formula	space group	system	method	remark	result
Co2Si-type dinickel germanide	-	-	rVV10	-	density of states within about 0.4 eV of the Fermi energy 0.493 states/eV per atom
Ta₄Fe₄Bi₃Sb (tantalum iron bismuth antimonide)	P4̄3m, no. 215	-	DFT-LDA	doubtful: it includes the strain energy of another functional's geometry	formation energy -0.12 eV/atom
ordered Cd₀.₅Zn₀.₅Te	P3m1, no. 156	(112̄0) face, 8.8 Å thick film	SevenNet-0 (machine-learned potential)	-	surface formation energy 0.13 J/m²
C40 niobium disilicide	-	As incorporated on the Si sublattice, 5.56% As doping	r²SCAN	-	unit-cell parameter a 4.802 angstrom; unit-cell edge length c 6.588 angstrom; mean distance between the dopant and its 14 nearest neighbours 2.883 angstrom; relative change in mean atomic volume 0.561 %